| Formula | Space group | Method | Remark | Formation energy [eV per atom] | lab value |
|---|---|---|---|---|---|
| Ir$_{2}$Ru | Immm | RPA@r2SCAN | - | -0.05 | - |
| InNbO$_{4}$ | F$\bar{4}$3m | HSE06 hybrid DFT | - | -2.24 | - |
| ZnGa$_{2}$Se$_{3}$Te | P1 | DFT (PBEsol) | - | -0.54 | - |
| Ni$_{5}$Ge | C2/m | DFT (PBEsol) | - | -0.19 | - |
| Sc$_{3}$Cu$_{2}$Sn$_{3}$ | P$\bar{6}$2m | r2SCAN meta-GGA | - | -0.50 | - |
| Fe$_{2}$NiRu$_{5}$ | I4/mmm | DFT (PBEsol) | - | 0.14 | - |
| GaAlB$_{2}$N$_{4}$ | Cm | DFT (PBEsol) | - | -0.87 | - |
| Mg$_{3}$ZnCd$_{2}$Cl$_{6}$ | C2/m | rVV10 | doubtful: it includes the strain energy of another functional's geometry | -1.39 | - |
| RbLi2PBr6 | R-3 | r2SCAN meta-GGA | - | -1.31 | - |
| LaCuAu$_{2}$ | I4/mmm | vdW-DF-C09 | - | -0.35 | - |
| La$_{2}$Sc$_{3}$P$_{4}$As | Imm2 | r2SCAN meta-GGA | - | -1.61 | - |
| In$_{4}$Ni$_{4}$BiSb$_{3}$ | P$\bar{4}$3m | MACE-MPA-0 (machine-learned potential) | - | -0.13 | - |
| Li$_{2}$TlAsI$_{6}$ | R$\bar{3}$ | r2SCAN meta-GGA | - | -0.91 | - |
| MgScInSi | Pmmm | OFR2 | - | -0.31 | - |
| CaCuZn | Imma | DFT-LDA | - | -0.18 | - |
| KNaZrCl$_{6}$ | I$\bar{4}$ | r2SCAN meta-GGA | - | -2.16 | - |
| NiRu$_{3}$Cu$_{8}$ | P$\bar{3}$m1 | DFT-LDA | doubtful: it includes the strain energy of another functional's geometry | 0.16 | - |
| InAlPAs | R3m | DFT (PBEsol) | - | -0.33 | - |
| In$_{4}$GeBi$_{2}$S | I$\bar{4}$2m | SCAN | doubtful: it includes the strain energy of another functional's geometry | -0.16 | - |
| HfAuIn | F-43m | LAK | - | -0.41 | - |
| GaPSiSe | P3m1 | r2SCAN+D3(BJ) | - | -0.38 | - |
| HfZr$_{2}$Rh | P4/mmm | HSE06 hybrid DFT | - | -0.46 | - |
| cubic perovskite PbTiO$_{3}$ | - | DFT (PBEsol) | - | -2.37 | PbTiO3 (macedonite, P4mm): formation enthalpy = -1198.7 kJ/mol, or -2.4847 eV/atom (298.15 K) |
| ZrZnIn$_{2}$ | P4/mmm | r2SCAN meta-GGA | - | -0.35 | - |